According to rev-vdW-DF2, a single Sn dopant replacing a host atom 0.3 Å under the Ru(10-11) surface has a vertical position of Sn above the clean surface's outermost atoms of 0.35 angstrom, a deviation of the tin atom from the regular lattice position of 0.65 angstrom, a nearest Sn–Ru separation of 2.67 angstrom, a Bader charge on Sn of 0.39 e and a maximum host-atom displacement of 0.10 angstrom.
According to rev-vdW-DF2, substitutional Sn replacing one Ti atom at a depth of 0.2 Å beneath the TiN(100) surface (tin relaxes away from the ideal site) has a vertical position of Sn above the clean surface's outermost atoms of 1.01 angstrom, a deviation of the tin atom from the regular lattice position of 1.18 angstrom, a nearest Sn–N separation of 2.39 angstrom, a Bader charge on Sn of 1.10 e and a maximum host-atom displacement of 0.09 angstrom.